Sb2Se3S (Cm, monoclinic)
functional: r2SCAN+rVV10+SOC
remark: doubtful: it includes the strain energy of another functional's geometry
enthalpy of formation: -0.26 eV per atom

FrKGaAgCl6 (F-43m, cubic), in the FrKScAgCl6 lattice
functional: RS-DDH
computed band-gap energy: 3.46 eV

Fe2Au5Si (Pbam, orthorhombic)
functional: MS0
remark: not the ground state
magnetic moment per atom: 0.76 μ_B/atom

TiNbAlC (P-6m2, hexagonal)
functional: WC
remark: doubtful: it includes the strain energy of another functional's geometry
total energy with respect to the P-3m1 configuration with 0% unlike-atom pairs: 3.121 meV/atom

IrGe4 (P3121, trigonal)
functional: vdW-DF-cx
average DOS within approximately ±0.4 eV of the Fermi level: 0.232 states/eV per atom

RuCoPbO6 (P-31c)
functional: PBEsol+DMFT
highest long-lived on-site d-electron moment in the paramagnetic (PM) phase: 1.246 μ_B
instantaneous d-shell moment (maximum over sites): 2.019 μ_B

Ge5S2SeTe2 (R-3m, rhombohedral)
functional: PET-MAD-S 1.6 (machine-learned potential)
Voigt–Reuss–Hill shear modulus: 35.42 GPa
Young's modulus (Voigt–Reuss–Hill average): 88.10 GPa
c11: 101.8 GPa
c12: 33.88 GPa
c13: 39.70 GPa
c33: 85.96 GPa

NaCaLuH6 (P-6, hexagonal), (11-20) biaxial strain, ε = -0.8%
functional: GGA-PBEsol
atomic volume: 10.4 Å3/atom

HgZn3S3Te (R3m), on the lattice of PbZn3S3Te
functional: r²SCAN
average DOS within approximately ±0.2 eV of the Fermi level: 0.221 states/eV per atom

MnAl2GeO6 (R3, rhombohedral)
functional: HSE
magnetic moment per atom: 0.50 μ_B/atom

C18H10Se2 (P21/c, monoclinic)
functional: r2SCAN+D3(BJ)
directional harmonic mean hole mass ⟨1/mh*⟩⁻¹: 1.182 m0

L12 ScIr3 (Pm-3m, cubic), P = 2 GPa
functional: GGA-PBEsol
atomic volume: 14.7 Å3/atom

TaCo6Si5 (Cmmm), at 6 GPa
functional: HSE
computed band-gap energy: 0.00 eV

Sc3AuGa3Ge2 (P-62m, hexagonal)
functional: HSE
average DOS within approximately ±0.2 eV of the Fermi level: 0.409 states/eV per atom

K2LiScBr6 (I4/m, tetragonal), (001) biaxial strain, ε = -0.75%
functional: HSE
atomic volume: 30.0 Å3/atom

YSn3 (P4/mmm, tetragonal)
functional: HSE
atomic volume: 25.8 Å3/atom

KLaNb2O6 (I-42m, tetragonal)
functional: r²SCAN
average DOS within approximately ±0.2 eV of the Fermi level: 0.281 states/eV per atom

Nb7Pt (R-3m)
functional: optPBE-vdW
average DOS within approximately ±0.4 eV of the Fermi level: 0.852 states/eV per atom

Zn5SeTe4 (I-4m2, tetragonal)
functional: SevenNet-l3i5 (machine-learned potential)
remark: without LO-TO splitting
ω_max(Γ): 191 cm^-1

Ge2MnSe4 (C2/m, monoclinic), parallel spins
functional: LDA (VWN)
largest single-site spin moment (m_max): 2.703 μ_B

Ag2NiGeSe4 (I-4, tetragonal), spin-paired calculation
functional: HSE
atomic volume: 23.7 Å3/atom

LiLa2AgO2S2 (P-4m2, tetragonal)
functional: r²SCAN
enthalpy of formation: -2.52 eV per atom

NbVRu4Zn2 (P4/mmm), +0.5% uniaxial strain along [110]
functional: optPBE-vdW
average DOS within approximately ±0.2 eV of the Fermi level: 0.641 states/eV per atom
E_strain: 0.300 meV/atom
longitudinal stress in uniaxial tension (+) or compression (−): 1.326 GPa

BaScRhO6 (P-31c, trigonal), (0001) biaxial strain, ε = -2%
functional: GGA-PBEsol
remark: doubtful
atomic volume: 15.1 Å3/atom